Within HSE06, S on N's site in wurtzite GaN (P63mc) (charge +1) is found to have an interatomic separation r(S-Ga) for the 3 Ga atoms closest to S of 2.23 angstrom, a harmonic sulfur–gallium stretch constant for the 3 closest gallium atoms of 8.5 eV/Å², a S–Ga distance (4th nearest Ga atom) of 2.27 angstrom and a S–Ga stretching force constant for the 4th nearest Ga atom of 7.1 eV/Å².